wurtzite GaN, substitutional sodium on the gallium site (NaGa), charge 0, spin 1, about Cs symmetry, nucleus: Ga with 4 N at 1.93 to 1.94 Å, 1.94 Å from the atom with the most spin, mean of 2 alike, the higher in isotropic coupling's size of 2 such
functional: DFT-HSE06
remark: the isotropic part lacks core polarization
A_iso(⁶⁹Ga): -52.0 MHz
dipolar hyperfine coupling T(⁶⁹Ga) (A∥ = A_iso + 2T): 0.49 MHz

monoclinic Ga2O3, substitutional tungsten on the gallium site (WGa), charge +2, spin 1/2, on the Ga site with 6 O at a mean 2.00 Å, about Cs symmetry, nucleus: Ga with 4 O at 1.82 to 1.91 Å, 3.51 Å from the atom with the most spin, mean of 2 alike
functional: DFT-HSE06
remark: the isotropic part lacks core polarization
A_iso(⁶⁹Ga): 14.6 MHz
dipolar hyperfine coupling T(⁶⁹Ga) (A∥ = A_iso + 2T): 0.92 MHz